Calculated properties

Crystal; Case; Method; Remark; W 4f7/2 core-level binding energy relative to E_F (calibrated against one experimental peak) [eV]; E_B(W 4f7/2) − E_B(substrate W 4f7/2) [eV]
W(110) (clean surface); "surface W atom (bonded to 10 W, and to O of the adsorbate; 0.1 Å above the adsorbate-free surface's top heavy atom) beside intact adsorbed AlMe2(OiPr), coverage 0.88 × 10¹⁴ cm⁻²"; RPBE ΔSCF on r2SCAN+rVV10 geometries; "its lab check passed, but had no case like this; at best metastable, as a reacted form is lower"; 31.49; 0.10